## Co2Mg3 [P-3m1], at the lattice parameters of Co2In3
rMS-RPBEl results
density of states within about 0.2 eV of the Fermi level: 0.686 states/eV per atom
spin polarisation near the Fermi level: -36.32 %
largest spin moment on one atom: 1.561 μB

## MoRh4Cu [I422]
LDA results
density of states within about 0.2 eV of the Fermi level: 1.183 states/eV per atom

## ordered Hf1.5Ti0.5CrSi2 [Amm2], uniaxial strain ε = +2% along [100]
MS1 results
density of states within about 0.2 eV of the Fermi level: 0.469 states/eV per atom

## Cu3AsS3Se [Cm], biaxial ε∥ = -1.5%, (010) plane
r²SCAN results
density of states within about 0.2 eV of the Fermi level: 0.099 states/eV per atom
energy relative to the unstrained cell: 4.052 meV/atom
mean in-plane stress, positive in tension: -2.165 GPa

## Ni4Cd3Al [I4/mmm], at the lattice parameters of Pd4Cd3Al
PBEsol results
density of states within about 0.2 eV of the Fermi level: 0.576 states/eV per atom
shear modulus (Hill average): 26.15 GPa
Young's modulus (Hill average): 68.71 GPa
elastic constant C11: 96.21 GPa
elastic constant C12: 36.16 GPa
elastic constant C13: 52.75 GPa

## Hf2V2C3 [C2/m]
r²SCAN results
density of states within about 0.2 eV of the Fermi level: 0.387 states/eV per atom

## LaCo2B2 [I4/mmm], at the lattice parameters of LaTi2B2
LDA results
density of states within about 0.2 eV of the Fermi level: 0.795 states/eV per atom

## CaAu4In2 [I4/mmm], biaxial ε∥ = -1%, (100) plane
M06-SX results
density of states within about 0.2 eV of the Fermi level: 0.241 states/eV per atom

## Al4N3P [R3m], on the lattice of Ga4N3P
r²SCAN results
density of states within about 0.2 eV of the Fermi level: 0.071 states/eV per atom

## Eu2In6Cd [P-3m1]
PBEsol results
density of states within about 0.2 eV of the Fermi level: 1.132 states/eV per atom
spin polarisation near the Fermi level: 60.53 %
shear modulus (Hill average): 16.46 GPa
Young's modulus (Hill average): 44.37 GPa
elastic constant C11: 72.53 GPa
elastic constant C12: 36.14 GPa

## Hf4GaGeC2 [P-6m2]
WC results
density of states within about 0.2 eV of the Fermi level: 0.333 states/eV per atom

## LuZrInAl [P4mm], at the lattice parameters of HfZrInAl
LDA results
density of states within about 0.2 eV of the Fermi level: 0.857 states/eV per atom
mean Fermi velocity: 3.287 10⁵ m/s